DFT results

| Formula | Symmetry | Method | Result |
|---|---|---|---|
| RbEuI3 | Cmcm | r²SCAN+rVV10 | I rms displacement from equilibrium along a, ⟨u_a²⟩^(1/2), at 298 K 0.169 Å; RMS atomic displacement (I, b axis, 298 K) 0.179 Å; root-mean-square displacement of iodine along the c axis at 298 K 0.180 Å |
| Cs₂SeBr₄Cl₂ | #139 | r²SCAN+rVV10 | root-mean-square displacement of chlorine along the c axis at 298 K 0.135 Å; r.m.s. amplitude of thermal vibration of Cl transverse to the c-axis at T = 298 K 0.179 Å |
| ErRhSi | #62 | r2SCAN meta-GGA | Er rms displacement from equilibrium along a, ⟨u_a²⟩^(1/2), at 298 K 0.072 Å; RMS atomic displacement (Er, b axis, 298 K) 0.076 Å; root-mean-square displacement of erbium along the c axis at 298 K 0.074 Å; Rh rms displacement from equilibrium along a, ⟨u_a²⟩^(1/2), at 298 K 0.071 Å; RMS atomic displacement (Rh, b axis, 298 K) 0.068 Å; root-mean-square displacement of rhodium along the c axis at 298 K 0.074 Å |
| La2Ni2Zn | Immm | r2SCAN meta-GGA | La rms displacement from equilibrium along a, ⟨u_a²⟩^(1/2), at 298 K 0.120 Å; RMS atomic displacement (La, b axis, 298 K) 0.113 Å; root-mean-square displacement of lanthanum along the c axis at 298 K 0.118 Å; Ni rms displacement from equilibrium along a, ⟨u_a²⟩^(1/2), at 298 K 0.111 Å; RMS atomic displacement (Ni, b axis, 298 K) 0.151 Å; root-mean-square displacement of nickel along the c axis at 298 K 0.129 Å |
| CuAlTeSe | I212121 | r2SCAN meta-GGA | Cu rms displacement from equilibrium along a, ⟨u_a²⟩^(1/2), at 298 K 0.134 Å; RMS atomic displacement (Cu, b axis, 298 K) 0.135 Å; root-mean-square displacement of copper along the c axis at 298 K 0.129 Å; Al rms displacement from equilibrium along a, ⟨u_a²⟩^(1/2), at 298 K 0.104 Å; RMS atomic displacement (Al, b axis, 298 K) 0.100 Å; root-mean-square displacement of aluminum along the c axis at 298 K 0.100 Å |
| AgNi₂VS₄ | #111 | r2SCAN meta-GGA | root-mean-square displacement of sulfur along the c axis at 298 K 0.128 Å; r.m.s. amplitude of thermal vibration of S transverse to the c-axis at T = 298 K 0.123 Å |
| sigma-phase Ta₂Al | - | r2SCAN meta-GGA | root-mean-square displacement of tantalum along the c axis at 298 K 0.058 Å; r.m.s. amplitude of thermal vibration of Ta transverse to the c-axis at T = 298 K 0.059 Å; root-mean-square displacement of aluminum along the c axis at 298 K 0.072 Å; r.m.s. amplitude of thermal vibration of Al transverse to the c-axis at T = 298 K 0.064 Å |
| MgZnNI | #62 | r2SCAN meta-GGA | N rms displacement from equilibrium along a, ⟨u_a²⟩^(1/2), at 298 K 0.094 Å; RMS atomic displacement (N, b axis, 298 K) 0.086 Å; root-mean-square displacement of nitrogen along the c axis at 298 K 0.093 Å; I rms displacement from equilibrium along a, ⟨u_a²⟩^(1/2), at 298 K 0.120 Å; RMS atomic displacement (I, b axis, 298 K) 0.107 Å; root-mean-square displacement of iodine along the c axis at 298 K 0.120 Å |